tantalum vanadium oxide (Ta₃VO₁₀) (Pm), (001) plane strained biaxially by +1.6%
functional: SevenNet-l3i5 (machine-learned potential)
energy relative to the unstrained cell: 5.008 meV/atom
mean in-plane stress, positive in tension: 3.485 GPa

cadmium zinc sulfide (CdZn₂S₃) (Imm2), (100) plane strained biaxially by -0.5%
functional: PET-OMat-S+D3(BJ) (machine-learned potential)
energy relative to the unstrained cell: 0.433 meV/atom
mean in-plane stress, positive in tension: -0.640 GPa